Calculated properties

We ran r2SCAN+rVV10 on the reaction O-MoCl4* + AlMe3 → O-MoMeCl3* + AlMe2Cl (ligand swap with a co-reactant; following O-H* + MoCl5 → O-MoCl4* + HCl; the grafted Mo is bonded to one O of the surface) on hydroxylated (101) surface of α-cristobalite SiO2, 4.9 OH nm⁻², all single silanols (1.63 nm² surface cell) and found that its zero-point vibrational energy (ZPVE) correction to the adsorption energy of the reactant before it reacts is 0.09 eV and its zero-point energy correction to the reaction energy from the separated reactants to the separated products is 0.04 eV.

When the reaction GeCl2(g) → GeCl2* (addition to dangling bonds; the Ge atom bridges the two sites) at two bonded surface atoms (bare Si and bare Si) on otherwise H-covered Si(110) (1.25 nm² cell) is calculated with r2SCAN+rVV10 (remark: one of the step's bonds has already formed), the zero-point vibrational energy (ZPVE) correction to the adsorption energy of the reactant before it reacts is 0.02 eV.